Calculated properties

| Formula | Symmetry | Theory | Absorption of a small sphere in water (400 to 700 nm) [μm²/μm³] | Absorption of a small sphere in water (700 to 1350 nm) [μm²/μm³] |
|---|---|---|---|---|
| AgPdTe$_4$ | P2/m | r2SCAN+rVV10 | 14 | 3.0 |
| YMo$_2$Ga$_2$ | I4/mmm | r²SCAN | 10 | 4.1 |